Simulation summary

rev-vdW-DF2 run on Sn2Ge2SSe3 (Pm), 2D form, 2-layer-thick film (remark: doubtful) finished: electron affinity = 4.26 eV
rVV10 run on InSbSe3 (R3m), sheet, 2 layers (remark: doubtful) finished: electron affinity = 4.81 eV
PBEsol run on YSc2InN4(100) surface (I-4m2), thickness t = 6.9 Å finished: electron affinity = 2.90 eV
HSE06 run on Sb2SeTe2, neutral antimony-site vacancy (next to 6 Te) in a sheet, supercell of 35 atoms (remark: doubtful) finished: electron affinity = 5.72 eV
r²SCAN+D3(BJ) run on GaAl2NAs2 (Imm2), (100) surface, 7.6 Å film finished: electron affinity = 3.74 eV
RPBE+D3 run on Bi4S3Te3 (Cm), (010) surface, 8.4 Å film finished: electron affinity = 3.80 eV
PBE run on V3ReS8, 2D form finished: electron affinity = 5.78 eV
PBE0@PBE run on δ-GaSe (P6_3mc), 2D form, 2-layer-thick film finished: electron affinity = 3.34 eV; vs experimental value: GaSe (phase not stated): electron affinity 3.35 eV
MS2 run on Si2N2O (Cmc21), (010) surface, 11.1 Å film finished: electron affinity = 3.28 eV
PBE+D3(BJ) run on TiSnS4 (P2/m), 2D form, 1 monolayer finished: electron affinity = 6.30 eV
PBEsol run on pyrite-type ZnSe2 (Pa-3), (110) surface, 8.8 Å film finished: electron affinity = 4.31 eV
HSE06@PBE run on Te5Se(100) surface (C2), thickness t = 17.5 Å finished: electron affinity = 4.57 eV